## VSn2S2Se4 in P3m1, in the unit cell of TaSn2S2Se4
PBEsol+DMFT results
maximum long-time d-shell magnetic moment in the paramagnetic phase: 1.371 Bohr magnetons
largest instantaneous d-electron local moment: 2.102 Bohr magnetons
effective mass enhancement: 2.257

## tungsten sulfide (W2S) in P4/nmm
LDA results
electronic DOS in a window of about ±0.2 eV centered on the Fermi energy: 0.584 states/eV per atom

## GaAsO4 in F-43m
r²SCAN results
conduction-band effective mass: 0.35 m_0

## NbRu2 in Immm
SOGGA results
electronic DOS in a window of about ±0.2 eV centered on the Fermi energy: 1.308 states/eV per atom
Fermi-surface average of vF: 3.540 10⁵ m/s